Computed values

SiH4 adsorbed on bare InP(110), coverage 0.68 per nm², intact by r2SCAN+rVV10 => shortest bond from adsorbate H to surface In 2.36 Å, largest adsorption-induced change in Si-H bond length 0.023 Å
SiHMe3 adsorbed on bare bixbyite In2O3(111), molecular adsorbate, areal density 0.56 nm⁻² by r2SCAN+rVV10 (remark: at best metastable, as a reacted form is lower in r2SCAN+rVV10) => shortest bond from adsorbate H to surface In 2.31 Å, largest adsorption-induced change in Si-H bond length 0.024 Å, largest adsorption-induced change in Si-C bond length -0.015 Å